{"compound": "Ga₃Bi", "space_group": "P4mm, tetragonal", "method": "r2SCAN", "mean Ga Bader volume [Å^3]": 20.0, "mean Bi Bader volume [Å^3]": 30.6}
{"compound": "SrGeO3", "space_group": "P21/c", "method": "r2SCAN", "mean Sr Bader volume [Å^3]": 18.5, "mean Ge Bader volume [Å^3]": 7.3, "mean O Bader volume [Å^3]": 16.8}
{"compound": "LiLaZn₂Ge₂", "space_group": "P3̄m1, trigonal", "method": "r2SCAN", "mean Li Bader volume [Å^3]": 3.6, "mean La Bader volume [Å^3]": 23.0, "mean Zn Bader volume [Å^3]": 17.5, "mean Ge Bader volume [Å^3]": 26.3}
{"compound": "CsKThBr6", "space_group": "P-31c", "method": "r2SCAN+rVV10", "mean Cs Bader volume [Å^3]": 40.0, "mean K Bader volume [Å^3]": 22.4, "mean Th Bader volume [Å^3]": 21.3, "mean Br Bader volume [Å^3]": 45.3}
{"compound": "SrCu₂Zn₉", "space_group": "I4₁/amd, tetragonal", "method": "r2SCAN", "mean Sr Bader volume [Å^3]": 18.2, "mean Cu Bader volume [Å^3]": 14.4, "mean Zn Bader volume [Å^3]": 15.4}
{"compound": "Cu₆OF₁₁", "space_group": "P1, triclinic", "method": "r2SCAN", "mean Cu Bader volume [Å^3]": 8.8, "mean O Bader volume [Å^3]": 12.3, "mean F Bader volume [Å^3]": 12.3}
{"compound": "Y₃AgZn", "space_group": "Cmcm, orthorhombic", "method": "r2SCAN", "mean Y Bader volume [Å^3]": 21.3, "mean Ag Bader volume [Å^3]": 32.1, "mean Zn Bader volume [Å^3]": 29.5}
{"compound": "C21H48N3NaZn", "space_group": "P1", "method": "r2SCAN+rVV10", "mean Na Bader volume [Å^3]": 9.7, "mean Zn Bader volume [Å^3]": 15.4, "mean C Bader volume [Å^3]": 8.7, "mean N Bader volume [Å^3]": 11.5, "mean H Bader volume [Å^3]": 7.3}
{"compound": "fcc neodymium", "space_group": "Fm3̄m, cubic", "method": "r2SCAN", "mean Nd Bader volume [Å^3]": 35.3}
{"compound": "BaCa₃Pd", "space_group": "I4mm, tetragonal", "method": "r2SCAN+rVV10", "mean Ba Bader volume [Å^3]": 40.8, "mean Ca Bader volume [Å^3]": 30.3, "mean Pd Bader volume [Å^3]": 64.0}
{"compound": "MgRuF6", "space_group": "P-31c", "method": "r2SCAN", "mean Mg Bader volume [Å^3]": 4.6, "mean Ru Bader volume [Å^3]": 10.3, "mean F Bader volume [Å^3]": 13.7}
{"compound": "C14H13ClO4", "space_group": "P-1", "method": "r2SCAN+rVV10", "mean C Bader volume [Å^3]": 9.1, "mean H Bader volume [Å^3]": 6.3, "mean O Bader volume [Å^3]": 16.1, "mean Cl Bader volume [Å^3]": 28.7}
{"compound": "MgSn₂O₅", "space_group": "Cmcm, orthorhombic", "method": "r2SCAN", "mean Mg Bader volume [Å^3]": 4.9, "mean Sn Bader volume [Å^3]": 10.5, "mean O Bader volume [Å^3]": 15.5}
{"compound": "RbBr2Cl", "space_group": "R3m", "method": "r2SCAN+rVV10", "mean Rb Bader volume [Å^3]": 28.1, "mean Br Bader volume [Å^3]": 33.2, "mean Cl Bader volume [Å^3]": 31.0}
{"compound": "Ba₂AlIr₃O₁₂", "space_group": "R3̄m, rhombohedral", "method": "r2SCAN", "mean Ba Bader volume [Å^3]": 27.2, "mean Al Bader volume [Å^3]": 3.0, "mean Ir Bader volume [Å^3]": 10.8, "mean O Bader volume [Å^3]": 13.0}
{"compound": "CaNiGeN", "space_group": "P4/nmm, tetragonal", "method": "r2SCAN", "mean Ca Bader volume [Å^3]": 12.4, "mean Ni Bader volume [Å^3]": 13.6, "mean Ge Bader volume [Å^3]": 15.9, "mean N Bader volume [Å^3]": 17.0}
{"compound": "CsBaNpO₄", "space_group": "I4mm, tetragonal", "method": "r2SCAN+U", "mean Cs Bader volume [Å^3]": 32.6, "mean Ba Bader volume [Å^3]": 27.2, "mean Np Bader volume [Å^3]": 15.0, "mean O Bader volume [Å^3]": 15.7}
{"compound": "Li3Mg2US6", "space_group": "C2/m", "method": "r2SCAN", "mean Li Bader volume [Å^3]": 3.8, "mean Mg Bader volume [Å^3]": 5.7, "mean U Bader volume [Å^3]": 17.7, "mean S Bader volume [Å^3]": 30.2}
{"compound": "Ag₄ZnSn", "space_group": "P4/mmm, tetragonal", "method": "r2SCAN", "mean Ag Bader volume [Å^3]": 18.2, "mean Zn Bader volume [Å^3]": 13.0, "mean Sn Bader volume [Å^3]": 22.8}
{"compound": "Y₆PtIn₂", "space_group": "P6̄2m, hexagonal", "method": "r2SCAN", "mean Y Bader volume [Å^3]": 20.8, "mean Pt Bader volume [Å^3]": 41.0, "mean In Bader volume [Å^3]": 44.5}
{"compound": "U2N2Se", "space_group": "P-3m1", "method": "r2SCAN", "mean U Bader volume [Å^3]": 18.3, "mean N Bader volume [Å^3]": 13.1, "mean Se Bader volume [Å^3]": 26.8}
{"compound": "cobalt monogermanide (CoGe)", "space_group": "P6₃/mmc, hexagonal", "method": "r2SCAN", "mean Co Bader volume [Å^3]": 11.9, "mean Ge Bader volume [Å^3]": 14.8}
{"compound": "TiZn₂ Laves phase", "method": "r2SCAN", "mean Ti Bader volume [Å^3]": 12.8, "mean Zn Bader volume [Å^3]": 15.8}
{"compound": "V₂MoRu", "space_group": "P4/mmm, tetragonal", "method": "r2SCAN", "mean V Bader volume [Å^3]": 9.9, "mean Mo Bader volume [Å^3]": 16.7, "mean Ru Bader volume [Å^3]": 18.6}